Simulation summary

## CaCu8As4 [I4/m, #87], (1 0 1) surface plane, 3.6-Å-thick slab
DFT-HSE06 results
remark: doubtful: it includes the strain energy of another functional's geometry
surface energy: 0.9 J/m2

## Au6Ag2Ge [Cmmm, #65]
r²SCAN+SOC results
computed band gap: 0.0 eV

## Sc2HfB6 [P6/mmm, #191], (10-10) surface plane, 18.8-Å-thick slab
DFT-r2SCAN results
mean distance to the nearest neighbour: 2.015 Å
distance between the film's outermost nuclei: 17.50 Å
shortest distance between two atoms: 1.641 Å

## Sr2H3NO6 [P-62m, #189], K_Sr defect, site fraction 1/4
DFT-PBEsol results
substitution energy: 5.2 eV